Calculated properties

- rhombohedral Ni4Sn [R-3m], at the lattice parameters of Cu4Sn: LDA density of states within about 0.2 eV of the Fermi level 1.629 states/eV per atom, spin polarisation near the Fermi level -64.33 %, largest spin moment on one atom 0.667 μB
- tetragonal CdPt5Pd2 [I4/mmm], applied [001]–[100] shear of +5.4%: LDA density of states within about 0.2 eV of the Fermi level 1.170 states/eV per atom
- orthorhombic NbRuMo4 [Cmmm]: r2SCAN density of states within about 0.2 eV of the Fermi level 0.845 states/eV per atom, shear modulus (Hill average) 107.3 GPa, Young's modulus (Hill average) 282.9 GPa, Poisson's ratio (Hill average) 0.318, longitudinal speed of sound in a polycrystal 6.275 km/s, transverse speed of sound in a polycrystal 3.242 km/s
- trigonal NbNi2Ag3Al2 [P3m1]: r2SCAN density of states within about 0.2 eV of the Fermi level 0.483 states/eV per atom
- monoclinic Hf2SnSe4Te2 [C2/m], at the lattice parameters of Hf2TiSe4Te2: rev-vdW-DF2 density of states within about 0.2 eV of the Fermi level 0.255 states/eV per atom
- beta-CeZnPO, -0.75% isotropic strain within the (10-10) plane: PBEsol density of states within about 0.2 eV of the Fermi level 1.373 states/eV per atom, spin polarisation near the Fermi level 90.45 %, largest spin moment on one atom 0.836 μB, energy relative to the unstrained cell 1.318 meV/atom, mean in-plane stress, positive in tension -1.491 GPa
- rhombohedral GeGa2Te4 [R-3m]: optB88-vdW density of states within about 0.2 eV of the Fermi level 0.336 states/eV per atom
- tetragonal CrPt4Au3 [I4/mmm], at the lattice parameters of CrPt4Cu3: PBEsol density of states within about 0.2 eV of the Fermi level 0.654 states/eV per atom, spin polarisation near the Fermi level 31.52 %, largest spin moment on one atom 2.301 μB
- BaSn [P63/mmc]: HSE06 (remark: doubtful) density of states within about 0.2 eV of the Fermi level 0.757 states/eV per atom, mean Fermi velocity 6.307 10⁵ m/s
- NbCo4Pt [F-43m], +3% biaxial strain in the (001) plane, other dimensions held: GAM density of states within about 0.2 eV of the Fermi level 1.482 states/eV per atom, spin polarisation near the Fermi level -73.96 %, largest spin moment on one atom 1.766 μB
- hexagonal Au2InBi2 [P6_3/mmc]: PBEsol density of states within about 0.2 eV of the Fermi level 0.347 states/eV per atom
- tetragonal Hf5Mn4Cu [P4/mmm], +1.2% axial strain in the [110] direction: PBEsol (remark: doubtful) density of states within about 0.2 eV of the Fermi level 1.061 states/eV per atom, largest spin moment on one atom 0.911 μB, energy relative to the unstrained cell 0.929 meV/atom
- tetragonal Mo2Al3 [I4/mmm]: LAK density of states within about 0.2 eV of the Fermi level 0.429 states/eV per atom
- tetragonal Ni2Mo2Si3Ge [P4mm]: HSE06 density of states within about 0.2 eV of the Fermi level 0.458 states/eV per atom
- MoW2Se3Te3 [P3m1]: r2SCAN+rVV10 density of states within about 0.2 eV of the Fermi level 0.338 states/eV per atom
- orthorhombic NbRuCoPt [Pmmm], -1.5% isotropic strain within the (001) plane: r2SCAN density of states within about 0.2 eV of the Fermi level 0.532 states/eV per atom, mean Fermi velocity 4.635 10⁵ m/s, energy relative to the unstrained cell 10.47 meV/atom, mean in-plane stress, positive in tension -8.002 GPa
- ZnCu4In [F-43m]: r2SCAN density of states within about 0.2 eV of the Fermi level 0.398 states/eV per atom
- monoclinic SrNiCuAu [Pm]: r2SCAN density of states within about 0.2 eV of the Fermi level 0.460 states/eV per atom
- MoMnNi2 [I4/mmm]: OFR2 (remark: doubtful) density of states within about 0.2 eV of the Fermi level 0.757 states/eV per atom, mean Fermi velocity 3.132 10⁵ m/s, spin polarisation near the Fermi level -20.49 %, largest spin moment on one atom 2.545 μB
- full-Heusler MnFe2Si, +1% isotropic strain within the (001) plane: HSE06 density of states within about 0.2 eV of the Fermi level 0.386 states/eV per atom, spin polarisation near the Fermi level -19.46 %, largest spin moment on one atom 3.010 μB
- trigonal Ti3TaTl2C2 [P3m1]: HSE06 density of states within about 0.2 eV of the Fermi level 0.260 states/eV per atom
- tetragonal BaMg2LaFe [P4/mmm]: LDA density of states within about 0.2 eV of the Fermi level 0.920 states/eV per atom
- orthorhombic YPdGeSi [Cmcm], +1% isotropic strain within the (010) plane: r2SCAN density of states within about 0.2 eV of the Fermi level 0.282 states/eV per atom, energy relative to the unstrained cell 1.066 meV/atom, mean in-plane stress, positive in tension 0.952 GPa
- trigonal Ni2Al3 [P-3m1], at the lattice parameters of Rh2Al3: TM density of states within about 0.2 eV of the Fermi level 0.290 states/eV per atom
- monoclinic Ag5Au2 [C2/m], +1% isotropic strain within the (100) plane: SCAN+rVV10 density of states within about 0.2 eV of the Fermi level 0.262 states/eV per atom
- monoclinic SnReS4 [C2/m], external pressure of 2 GPa: HSE06 density of states within about 0.2 eV of the Fermi level 0.282 states/eV per atom, spin polarisation near the Fermi level -8.23 %, largest spin moment on one atom 1.081 μB
- LaNiBi [P63/mmc]: PBEsol density of states within about 0.2 eV of the Fermi level 0.540 states/eV per atom
- BaPdAuGa [R3m], on the lattice of BaPdCuGa: PBEsol density of states within about 0.2 eV of the Fermi level 0.550 states/eV per atom, mean Fermi velocity 5.586 10⁵ m/s, shear modulus (Hill average) 25.29 GPa, Young's modulus (Hill average) 68.24 GPa, elastic constant C11 129.5 GPa, elastic constant C12 65.15 GPa
- tetragonal SnGe3Pb6 [I-4m2], +3% (001) biaxial strain, out-of-plane dimension fixed: PBEsol density of states within about 0.2 eV of the Fermi level 0.245 states/eV per atom, energy relative to the unstrained cell 14.05 meV/atom, mean in-plane stress, positive in tension 2.104 GPa
- trigonal Zr2C [P-3m1]: PBEsol+SOC density of states within about 0.2 eV of the Fermi level 0.717 states/eV per atom, mean Fermi velocity 2.832 10⁵ m/s
- cubic MgLa3O [Pm-3m], +2% strain along [001], no Poisson relaxation: r2SCAN density of states within about 0.2 eV of the Fermi level 0.736 states/eV per atom, energy relative to the unstrained cell 3.079 meV/atom, uniaxial stress, positive in tension 1.886 GPa
- NiGe2 [Fm-3m]: PBEsol density of states within about 0.2 eV of the Fermi level 0.365 states/eV per atom, mean Fermi velocity 7.940 10⁵ m/s, shear modulus (Hill average) 35.55 GPa, Young's modulus (Hill average) 97.49 GPa, elastic constant C11 170.9 GPa, elastic constant C12 103.6 GPa